PBE+D3(BJ) gives orthorhombic Al2B4N5Sb (Amm2) a density of 3.029 g/cm³, a mean distance to the nearest neighbour of 1.524 Å, a lattice constant a of 6.202 Å, a lattice constant b of 8.123 Å, a lattice constant c of 6.290 Å and a mean distance from the Sb site to its 3 nearest neighbours of 2.444 Å.

rev-vdW-DF2 gives trigonal Hf3WSe2Te6 (P3m1) a density of 8.300 g/cm³, a mean distance to the nearest neighbour of 2.806 Å, a lattice constant a of 3.722 Å, a lattice constant c of 27.40 Å and a mean distance from the Hf site to its 6 nearest neighbours of 2.818 Å.